With r2SCAN, we obtain for tetragonal Co₈Al intermetallic (I4/mmm) a net magnetization of 1.53 Bohr magnetons per atom.

With r²SCAN+rVV10, we obtain for GaGeCO6 (Cmce) a net magnetization of 0.00 Bohr magnetons per atom.

With r²SCAN+rVV10, we obtain for Ba4Ag2PbBi2Te4Se2 (R-3m) a net magnetization of 0.00 Bohr magnetons per atom.

Calculations on triclinic AuSn₂SiAs₃ (P1̄) with r²SCAN+rVV10 yield a net magnetization of 0.00 Bohr magnetons per atom.

Calculations on monoclinic TiRuTeO₇ (P2₁/c) with r²SCAN+rVV10 yield a net magnetization of 0.00 Bohr magnetons per atom.

Calculations on PdO2 (Pbcn) with r²SCAN+U yield a net magnetization of 0.00 Bohr magnetons per atom.

With r2SCAN, we obtain for high-pressure clinoenstatite (magnesium metasilicate) a net magnetization of 0.00 Bohr magnetons per atom.

Calculations on monoclinic InS (indium(II) sulfide) (C2/m) with r²SCAN+rVV10 yield a net magnetization of 0.00 Bohr magnetons per atom.

With r2SCAN, we obtain for orthorhombic TiV₂C₂ (titanium vanadium carbide) (Immm) a net magnetization of 0.00 Bohr magnetons per atom.

Calculations on trigonal V₃Co₂Ru₆Zn intermetallic (P3̄m1) with r2SCAN (remark: the magnetic order is undecided) yield a net magnetization of 0.00 Bohr magnetons per atom.

Calculations on tetragonal Cs₄Pb₈Sn intermetallic (I4mm) with r²SCAN+rVV10 yield a net magnetization of 0.00 Bohr magnetons per atom.

With r²SCAN+U, we obtain for orthorhombic LiNi₂O₄ (lithium nickel oxide) (Imma) a net magnetization of 0.14 Bohr magnetons per atom.